Formula & Space group & Case & Theory & Remark & ΔE$_f$ [eV] \\
\hline
monoclinic ordered MoSe$_{0.75}$Te$_{1.25}$ & Cm & neutral Se vacancy (site 2 of 3), 24-atom cell, from the pure elements & r²SCAN & doubtful: it includes the strain energy of another functional's geometry & 3.38 \\
orthorhombic ordered Zr$_{0.5}$Ti$_{0.5}$Si & Pmc2$_1$ & neutral Zr vacancy, 32-atom cell, from the pure elements & r²SCAN & - & 3.77 \\
Ti4C3N & Pm-3m & neutral O interstitial, 32-atom cell, from the pure elements & GGA-PBE & doubtful: it includes the strain energy of another functional's geometry & 2.69 \\
Sn2S2SeTe & P3m1 & neutral Sn vacancy (next to 3 Se and 3 Te), under -0.75% of biaxial strain in the (0001) plane (on the ordered crystal's own axes), 24-atom cell, from the pure elements & MACE-MPA-0 (machine-learned potential) & doubtful: it includes the strain energy of another functional's geometry & 2.14 \\
cubic Be$_4$TiV & F$\bar{4}$3m & neutral Ti vacancy, 24-atom cell, from the pure elements & GGA-PBEsol & - & 3.44 \\
zinc-blende GaSb & - & neutral Sb on the Ga site, 32-atom cell, Sb-rich & PBEsol+D3(BJ) & doubtful: it includes the strain energy of another functional's geometry & 1.26 \\
tetragonal LaRu$_2$Si$_2$ & I4/mmm & neutral Ru vacancy, 25-atom cell, from the pure elements & PET-OMat-S (machine-learned potential) & - & 2.50 \\
ZrBeSi & P63/mmc & neutral Be-on-Si antisite, 24-atom cell, from the pure elements & r²SCAN & doubtful: it includes the strain energy of another functional's geometry & 1.30 \\
trigonal MgPbI$_4$ & P$\bar{3}$m1 & neutral I vacancy (next to 3 Pb), 24-atom cell, from the pure elements & PBE+D3(BJ) & - & 2.48 \\
GeSb$_2$Te$_4$ & - & neutral Sb on the Te site (next to 3 Ge and 3 Sb) in a sheet, 28-atom cell, from the pure elements & GGA-PBE & - & 0.48 \\
TiMoN2 & P-3m1 & neutral Ti vacancy, 36-atom cell, from the pure elements & PET-OMAD-S (machine-learned potential) & - & 3.44 \\
orthorhombic LiAuAsCl & Pmmn & neutral As vacancy, 32-atom cell, from the pure elements & r²SCAN & doubtful: it includes the strain energy of another functional's geometry & 0.68 \\
HfZr3O8 & Pmm2 & neutral H interstitial, 24-atom cell, from the pure elements & RPBE & doubtful: it includes the strain energy of another functional's geometry & 2.96 \\
tetragonal TlAlF$_4$ & I4/mcm & neutral F vacancy (2-fold site), 24-atom cell, from the pure elements & SevenNet-0 (machine-learned potential) & - & 5.15 \\
trigonal InAl$_5$P$_6$ & P3m1 & neutral P vacancy (site 5 of 6), 48-atom cell, from the pure elements & MACE-MPA-0 (machine-learned potential) & - & 3.60 \\
hexagonal NbWS$_4$ & P$\bar{6}$m2 & neutral S vacancy (next to 3 Nb), 24-atom cell, from the pure elements & PET-OMAD-S (machine-learned potential) & doubtful: it includes the strain energy of another functional's geometry & 2.68 \\